Simulation summary

| crystal | space group | system | functional | remark | result |
|---|---|---|---|---|---|
| tetragonal Au₅Al | P4/mmm, no. 123 | - | DFT (PBEsol) | - | volume 16.7 Å³/atom |
| NbAuIn | P63/mmc | - | hybrid DFT (HSE06) | - | formation energy -0.03 eV/atom |
| hexagonal W₂MoSe₆ | P6̄m2, no. 187 | +1.5% equibiaxial strain in (0001) | HSE06+D3 | - | volume 21.3 Å³/atom |
| KNaSr2Cl6 | R3 | -1.6% biaxial strain in the (10-10) plane | DFT (r2SCAN) | - | electron effective mass 0.45 m_e |
| tetragonal Mn₅Fe₂Co₇ | P4/mmm, no. 123 | - | DFT (PBEsol) | - | bulk modulus 220 GPa |
| tetragonal MgMn₄Se₂Te₃ | I4̄m2, no. 119 | - | MACE-MPA-0 (machine-learned potential) | - | bulk modulus 41 GPa |
| monoclinic Mn₂Pd₂Ni₃ | C2/m, no. 12 | - | PET-OMat-S (machine-learned potential) | - | bulk modulus 144 GPa |
| orthorhombic ZnSnO₂ | Imma, no. 74 | - | DFT (LDA) | doubtful: it includes the strain energy of another functional's geometry | formation energy -1.36 eV/atom |
| rhombohedral Sc₂MnMoO₆ | R3, no. 146 | - | DFT (r2SCAN) | - | density of states within about 0.2 eV of the Fermi level 0.366 states/eV per atom; spin polarisation near the Fermi level 100 %; largest spin moment on one atom 4.366 μB |
| tetragonal NbPt₃ | I4/mmm, no. 139 | -1.2% equibiaxial strain in (001) | DFT (LDA) | doubtful: the average over energy may be far from the value at the Fermi level itself, and can even change the other way | density of states within about 0.2 eV of the Fermi level 0.533 states/eV per atom |
| monoclinic Lu₂ScAlO₆ | C2/m, no. 12 | - | hybrid DFT (HSE06) | - | lattice constant a 9.278 Å; lattice constant b 5.366 Å; lattice constant c 5.309 Å; density 7.763 g/cm³; mean distance to the nearest neighbour 1.975 Å; β of the conventional cell 123.1 ° |
| cubic Cs₂NaCrF₆ | Fm3̄m, no. 225 | - | DFT (r2SCAN) | - | magnetic moment 0.30 μB/atom |
| SnPtNi6 | P4/mmm | - | MACE-MPA-0 (machine-learned potential) | - | volume 12.6 Å³/atom |
| tetragonal GdSBr | P4/nmm, no. 129 | - | DFT (r2SCAN) | - | magnetic moment 2.33 μB/atom |
| Na2TiWN4 | I-4 | - | WC | doubtful | electron effective mass 0.87 m_e |
| rhombohedral Na₂Mn₃Cl₈ | R3̄m, no. 166 | parallel spins | DFT (r2SCAN) | - | magnetic moment 1.15 μB/atom |